{"formula": "TlCr₃O₈", "sg": "No. 12", "xc": "r²SCAN+U", "mean atomic volume [Å^3/atom]": 15.2}